First-principles data

Formula	Symmetry	Theory	Remark	Result
TaNbW2Se3S5	Pm, no. 6	rev-vdW-DF2	doubtful: it includes the strain energy of another functional's geometry	formation energy from the elements -0.9 eV per atom
TiZrTe4	P2/m	rev-vdW-DF2	-	average interlayer spacing 6.577 Å